DFT results

Q: What does PBEsol with spin–orbit coupling give for hexagonal BaSn3 in #194?
A: The resistivity rise at 300 K is 0.34 % per K, the resistivity at 77 K is 7.7 μΩ cm, the resistivity of 8nm wire along best of three axes at 300 K is 19 μΩ cm, the current weighted mean free path at 300 K is 6.1 nm, the Drude lifetime at 300 K is 6.1 fs and the electronic thermal conductivity by Wiedemann Franz at 300 K is 21 W/(m K).

Q: What does r²SCAN give for YRhSi in Pnma?
A: The resistivity rise at 300 K is 0.37 % per K, the resistivity at 77 K is 8.0 μΩ cm, the resistivity of 8nm wire along best of three axes at 300 K is 48 μΩ cm, the current weighted mean free path at 300 K is 4.9 nm, the Drude lifetime at 300 K is 11 fs and the electronic thermal conductivity by Wiedemann Franz at 300 K is 14 W/(m K).

Q: What does r²SCAN give for orthorhombic Ba3Pd2Zn2 in #71?
A: The resistivity rise at 300 K is 0.34 % per K, the resistivity at 77 K is 13 μΩ cm, the resistivity of 8nm wire along best of three axes at 300 K is 64 μΩ cm, the current weighted mean free path at 300 K is 4.7 nm, the Drude lifetime at 300 K is 9.1 fs and the electronic thermal conductivity by Wiedemann Franz at 300 K is 13 W/(m K).

Q: What does PBEsol with spin–orbit coupling give for trigonal Ti3TaAl2C2 in #156?
A: The resistivity rise at 300 K is 0.43 % per K, the resistivity at 77 K is 1.5 μΩ cm, the resistivity of 8nm wire along best of three axes at 300 K is 30 μΩ cm, the current weighted mean free path at 300 K is 11 nm, the Drude lifetime at 300 K is 24 fs and the electronic thermal conductivity by Wiedemann Franz at 300 K is 36 W/(m K).

Q: What does PBEsol with spin–orbit coupling give for cubic Nb3Ir in #223?
A: The resistivity rise at 300 K is 0.37 % per K, the resistivity at 77 K is 7.4 μΩ cm, the resistivity of 8nm wire along best of three axes at 300 K is 65 μΩ cm, the current weighted mean free path at 300 K is 3.1 nm, the Drude lifetime at 300 K is 6.6 fs and the electronic thermal conductivity by Wiedemann Franz at 300 K is 14 W/(m K).

Q: What does r²SCAN give for NiAs-type NiBi in P63/mmc?
A: The resistivity rise at 300 K is 0.35 % per K, the resistivity at 77 K is 1.9 μΩ cm, the resistivity of 8nm wire along best of three axes at 300 K is 21 μΩ cm, the current weighted mean free path at 300 K is 10 nm, the Drude lifetime at 300 K is 12 fs and the electronic thermal conductivity by Wiedemann Franz at 300 K is 72 W/(m K).

Task: estimate the r²SCAN result for cubic Ba3BiO in #221.
Answer: resistivity rise at 300 K 0.35 % per K, resistivity at 77 K 8.8 μΩ cm, resistivity of 8nm wire along best of three axes at 300 K 64 μΩ cm, current weighted mean free path at 300 K 5.5 nm, Drude lifetime at 300 K 10 fs and electronic thermal conductivity by Wiedemann Franz at 300 K 17 W/(m K)

Q: What does r²SCAN give for PrSi in Pnma?
A: The resistivity rise at 300 K is 0.37 % per K, the resistivity at 77 K is 7.2 μΩ cm, the resistivity of 8nm wire along best of three axes at 300 K is 37 μΩ cm, the current weighted mean free path at 300 K is 4.5 nm, the Drude lifetime at 300 K is 10 fs and the electronic thermal conductivity by Wiedemann Franz at 300 K is 15 W/(m K).

Q: What does r²SCAN give for rhombohedral Ni3Sn4 in #166?
A: The resistivity rise at 300 K is 0.36 % per K, the resistivity at 77 K is 1.2 μΩ cm, the resistivity of 8nm wire along best of three axes at 300 K is 16 μΩ cm, the current weighted mean free path at 300 K is 17 nm, the Drude lifetime at 300 K is 18 fs and the electronic thermal conductivity by Wiedemann Franz at 300 K is 100 W/(m K).

Q: What does PBEsol with spin–orbit coupling give for WAl12 in Im-3?
A: The resistivity rise at 300 K is 0.40 % per K, the resistivity at 77 K is 2.6 μΩ cm, the resistivity of 8nm wire along best of three axes at 300 K is 56 μΩ cm, the current weighted mean free path at 300 K is 10 nm, the Drude lifetime at 300 K is 15 fs and the electronic thermal conductivity by Wiedemann Franz at 300 K is 28 W/(m K).

Q: What does r²SCAN give for orthorhombic Sr2PdPt2 in #71?
A: The resistivity rise at 300 K is 0.34 % per K, the resistivity at 77 K is 4.7 μΩ cm, the resistivity of 8nm wire along best of three axes at 300 K is 35 μΩ cm, the current weighted mean free path at 300 K is 16 nm, the Drude lifetime at 300 K is 20 fs and the electronic thermal conductivity by Wiedemann Franz at 300 K is 32 W/(m K).

Task: estimate the r²SCAN result for NdNiGa in Pnma.
Answer: resistivity rise at 300 K 0.35 % per K, resistivity at 77 K 16 μΩ cm, resistivity of 8nm wire along best of three axes at 300 K 100 μΩ cm, current weighted mean free path at 300 K 2.8 nm, Drude lifetime at 300 K 7.8 fs and electronic thermal conductivity by Wiedemann Franz at 300 K 8.8 W/(m K)

Q: What does r²SCAN give for hexagonal AlTi3N2 in #194?
A: The resistivity rise at 300 K is 0.47 % per K, the resistivity at 77 K is 3.7 μΩ cm, the resistivity of 8nm wire along best of three axes at 300 K is 78 μΩ cm, the current weighted mean free path at 300 K is 3.6 nm, the Drude lifetime at 300 K is 10 fs and the electronic thermal conductivity by Wiedemann Franz at 300 K is 11 W/(m K).

Task: estimate the r²SCAN result for Cu3Ti-type Cu3Sn.
Answer: resistivity rise at 300 K 0.35 % per K, resistivity at 77 K 1.2 μΩ cm, resistivity of 8nm wire along best of three axes at 300 K 16 μΩ cm, current weighted mean free path at 300 K 16 nm, Drude lifetime at 300 K 14 fs and electronic thermal conductivity by Wiedemann Franz at 300 K 120 W/(m K)

Task: estimate the PBEsol with spin–orbit coupling result for tetragonal HfCuGe in #139.
Answer: resistivity rise at 300 K 0.36 % per K, resistivity at 77 K 1.9 μΩ cm, resistivity of 8nm wire along best of three axes at 300 K 29 μΩ cm, current weighted mean free path at 300 K 15 nm, Drude lifetime at 300 K 22 fs and electronic thermal conductivity by Wiedemann Franz at 300 K 59 W/(m K)

Q: What does r²SCAN give for orthorhombic BaNi2Si2 in #63?
A: The resistivity rise at 300 K is 0.38 % per K, the resistivity at 77 K is 3.7 μΩ cm, the resistivity of 8nm wire along best of three axes at 300 K is 39 μΩ cm, the current weighted mean free path at 300 K is 9.7 nm, the Drude lifetime at 300 K is 18 fs and the electronic thermal conductivity by Wiedemann Franz at 300 K is 28 W/(m K).

Q: What does PBEsol with spin–orbit coupling give for cubic LaPt4In in #216?
A: The resistivity rise at 300 K is 0.34 % per K, the resistivity at 77 K is 20 μΩ cm, the resistivity of 8nm wire along best of three axes at 300 K is 110 μΩ cm, the current weighted mean free path at 300 K is 3.0 nm, the Drude lifetime at 300 K is 6.6 fs and the electronic thermal conductivity by Wiedemann Franz at 300 K is 8.4 W/(m K).

Task: estimate the PBEsol with spin–orbit coupling result for tetragonal Ca2Pt3CuSi4 in #115.
Answer: resistivity rise at 300 K 0.36 % per K, resistivity at 77 K 5.5 μΩ cm, resistivity of 8nm wire along best of three axes at 300 K 33 μΩ cm, current weighted mean free path at 300 K 5.0 nm, Drude lifetime at 300 K 7.7 fs and electronic thermal conductivity by Wiedemann Franz at 300 K 24 W/(m K)

Q: What does r²SCAN give for cubic Er4Rh7Sb6 in #229?
A: The resistivity rise at 300 K is 0.35 % per K, the resistivity at 77 K is 15 μΩ cm, the resistivity of 8nm wire along best of three axes at 300 K is 110 μΩ cm, the current weighted mean free path at 300 K is 3.2 nm, the Drude lifetime at 300 K is 8.6 fs and the electronic thermal conductivity by Wiedemann Franz at 300 K is 9.0 W/(m K).

Q: What does r²SCAN give for VGaAl2 in I4/mmm?
A: The resistivity rise at 300 K is 0.42 % per K, the resistivity at 77 K is 1.4 μΩ cm, the resistivity of 8nm wire along best of three axes at 300 K is 90 μΩ cm, the current weighted mean free path at 300 K is 48 nm, the Drude lifetime at 300 K is 100 fs and the electronic thermal conductivity by Wiedemann Franz at 300 K is 38 W/(m K).

Q: What does r²SCAN give for hexagonal WNiP in #189?
A: The resistivity rise at 300 K is 0.38 % per K, the resistivity at 77 K is 15 μΩ cm, the resistivity of 8nm wire along best of three axes at 300 K is 130 μΩ cm, the current weighted mean free path at 300 K is 2.4 nm, the Drude lifetime at 300 K is 5.5 fs and the electronic thermal conductivity by Wiedemann Franz at 300 K is 7.1 W/(m K).

Q: What does r²SCAN give for tetragonal BaAl2Si2 in #139?
A: The resistivity rise at 300 K is 0.38 % per K, the resistivity at 77 K is 5.2 μΩ cm, the resistivity of 8nm wire along best of three axes at 300 K is 66 μΩ cm, the current weighted mean free path at 300 K is 12 nm, the Drude lifetime at 300 K is 16 fs and the electronic thermal conductivity by Wiedemann Franz at 300 K is 21 W/(m K).

Q: What does r²SCAN give for cubic CaAuBi in #216?
A: The resistivity rise at 300 K is 0.35 % per K, the resistivity at 77 K is 7.6 μΩ cm, the resistivity of 8nm wire along best of three axes at 300 K is 160 μΩ cm, the current weighted mean free path at 300 K is 28 nm, the Drude lifetime at 300 K is 45 fs and the electronic thermal conductivity by Wiedemann Franz at 300 K is 20 W/(m K).

Task: estimate the r²SCAN result for tetragonal ZrGa in #141.
Answer: resistivity rise at 300 K 0.36 % per K, resistivity at 77 K 4.9 μΩ cm, resistivity of 8nm wire along best of three axes at 300 K 43 μΩ cm, current weighted mean free path at 300 K 6.7 nm, Drude lifetime at 300 K 14 fs and electronic thermal conductivity by Wiedemann Franz at 300 K 23 W/(m K)

Task: estimate the PBEsol with spin–orbit coupling result for tetragonal PdTeI in #131.
Answer: resistivity rise at 300 K 0.34 % per K, resistivity at 77 K 9.7 μΩ cm, resistivity of 8nm wire along best of three axes at 300 K 19 μΩ cm, current weighted mean free path at 300 K 5.0 nm, Drude lifetime at 300 K 7.5 fs and electronic thermal conductivity by Wiedemann Franz at 300 K 16 W/(m K)

Task: estimate the r²SCAN result for cubic Y4PtGa12 in #229.
Answer: resistivity rise at 300 K 0.36 % per K, resistivity at 77 K 4.8 μΩ cm, resistivity of 8nm wire along best of three axes at 300 K 60 μΩ cm, current weighted mean free path at 300 K 11 nm, Drude lifetime at 300 K 14 fs and electronic thermal conductivity by Wiedemann Franz at 300 K 26 W/(m K)

Q: What does PBEsol with spin–orbit coupling give for hexagonal Mg3Ir in #185?
A: The resistivity rise at 300 K is 0.36 % per K, the resistivity at 77 K is 2.5 μΩ cm, the resistivity of 8nm wire along best of three axes at 300 K is 25 μΩ cm, the current weighted mean free path at 300 K is 14 nm, the Drude lifetime at 300 K is 20 fs and the electronic thermal conductivity by Wiedemann Franz at 300 K is 50 W/(m K).

Task: estimate the PBEsol with spin–orbit coupling result for ThRh2B2C in I4/mmm.
Answer: resistivity rise at 300 K 0.42 % per K, resistivity at 77 K 1.6 μΩ cm, resistivity of 8nm wire along best of three axes at 300 K 26 μΩ cm, current weighted mean free path at 300 K 15 nm, Drude lifetime at 300 K 21 fs and electronic thermal conductivity by Wiedemann Franz at 300 K 58 W/(m K)

Task: estimate the PBEsol with spin–orbit coupling result for tetragonal TaNb2Mo3 in #123.
Answer: resistivity rise at 300 K 0.38 % per K, resistivity at 77 K 0.55 μΩ cm, resistivity of 8nm wire along best of three axes at 300 K 13 μΩ cm, current weighted mean free path at 300 K 16 nm, Drude lifetime at 300 K 17 fs and electronic thermal conductivity by Wiedemann Franz at 300 K 160 W/(m K)

Task: estimate the r²SCAN result for LaRhSn in P-62m.
Answer: resistivity rise at 300 K 0.35 % per K, resistivity at 77 K 23 μΩ cm, resistivity of 8nm wire along best of three axes at 300 K 110 μΩ cm, current weighted mean free path at 300 K 2.3 nm, Drude lifetime at 300 K 5.7 fs and electronic thermal conductivity by Wiedemann Franz at 300 K 6.3 W/(m K)

Task: estimate the r²SCAN result for trigonal TbAl2Si2 in #164.
Answer: resistivity rise at 300 K 0.39 % per K, resistivity at 77 K 2.1 μΩ cm, resistivity of 8nm wire along best of three axes at 300 K 21 μΩ cm, current weighted mean free path at 300 K 12 nm, Drude lifetime at 300 K 14 fs and electronic thermal conductivity by Wiedemann Franz at 300 K 48 W/(m K)

Q: What does r²SCAN give for tetragonal Sr5Zn3 in #123?
A: The resistivity rise at 300 K is 0.34 % per K, the resistivity at 77 K is 5.8 μΩ cm, the resistivity of 8nm wire along best of three axes at 300 K is 38 μΩ cm, the current weighted mean free path at 300 K is 8.1 nm, the Drude lifetime at 300 K is 13 fs and the electronic thermal conductivity by Wiedemann Franz at 300 K is 27 W/(m K).